Calculated properties

YScO3 (P3m1) | DFT (PBE) (remark: doubtful: it includes the strain energy of another functional's geometry) | formation enthalpy -3.43 eV/atom
MgZnTi2O6 (R3), +1% biaxial strain in the (0001) plane | PBE+U | computed E_gap 3.82 eV
zinc-blende BeS (F-43m) | PET-OMAD-S+D3(BJ) (machine-learned potential) | average volume per atom 13.8 Å3/atom
layered LiTiO2 (R-3m), on the lattice of LiCrO2 | DFT (PBEsol) | total density of states (TDOS) at E_F 0.449 states/eV per atom